## Zn2Ni2SbAs in P4mm, under uniaxial strain of -1% in the [001] direction
DFT-PBEsol results
lattice constant a: 3.581 Å
lattice constant c: 6.800 Å
density: 8.469 g/cm³
mean distance to the nearest neighbour: 2.522 Å
shortest distance from As to its first shell of neighbours: 2.536 Å
longest distance from As to its first shell of neighbours: 2.607 Å

## MgZn2O3 in P3m1
DFT-PBE results
lattice constant a: 3.268 Å
lattice constant c: 7.965 Å
density: 4.578 g/cm³
mean distance to the nearest neighbour: 1.993 Å

## H2HfTeO6 in R-3
DFT-r2SCAN results
lattice constant a: 4.638 Å
lattice constant c: 14.50 Å
density: 7.452 g/cm³
mean distance to the nearest neighbour: 1.559 Å

## Mg3H4O5 in P-3m1, under uniaxial strain of +2% in the [1-100] direction
r2SCAN+D3(BJ) results
lattice constant a: 3.104 Å
lattice constant c: 11.80 Å
density: 2.680 g/cm³
mean distance to the nearest neighbour: 1.333 Å
shortest distance from Mg to its first shell of neighbours: 2.058 Å
longest distance from Mg to its first shell of neighbours: 2.182 Å

## AlAg in R-3m
DFT-PBEsol results
lattice constant a: 2.913 Å
lattice constant c: 13.20 Å
density: 6.926 g/cm³
mean distance to the nearest neighbour: 2.769 Å

## AlNiIrRu in R3m
DFT-PBE results
lattice constant a: 4.266 Å
lattice constant c: 20.70 Å
density: 11.57 g/cm³
mean distance to the nearest neighbour: 2.464 Å

## CuPdNiGa in F-43m, at 2.5 GPa
DFT-PBE results
lattice constant a: 5.911 Å
density: 9.597 g/cm³
mean distance to the nearest neighbour: 2.559 Å
shortest distance from Ga to its first shell of neighbours: 2.559 Å
longest distance from Ga to its first shell of neighbours: 2.559 Å
change in volume: -1.499 %

## Co2PCl in P-4m2
DFT-PBE results
lattice constant a: 2.947 Å
lattice constant c: 6.854 Å
density: 5.142 g/cm³
mean distance to the nearest neighbour: 2.217 Å

## InNi2Sb in P21, pressure: 6 GPa
DFT-PBEsol results
lattice constant a: 4.861 Å
lattice constant b: 5.006 Å
lattice constant c: 5.029 Å
density: 9.644 g/cm³
mean distance to the nearest neighbour: 2.541 Å
shortest distance from Sb to its first shell of neighbours: 2.503 Å

## TiZrBa2O6 in P4/mmm
DFT-PBEsol results
lattice constant a: 5.747 Å
lattice constant c: 4.100 Å
density: 6.251 g/cm³
mean distance to the nearest neighbour: 2.173 Å

## Ni in I4/mmm, pressure: 8 GPa
DFT (LDA) results
lattice constant a: 2.832 Å
lattice constant c: 2.451 Å
density: 9.914 g/cm³
mean distance to the nearest neighbour: 2.348 Å
shortest distance from Ni to its first shell of neighbours: 2.348 Å
longest distance from Ni to its first shell of neighbours: 2.451 Å
experimental value: Ni (α) at ambient pressure: density = 8.9 g/cm³ (293 K)

## ordered In0.25Al0.75P in Pm, pressure: 0.5 GPa
DFT-PBEsol results
lattice constant a: 6.444 Å
lattice constant b: 3.920 Å
lattice constant c: 6.792 Å
density: 3.094 g/cm³
mean distance to the nearest neighbour: 2.378 Å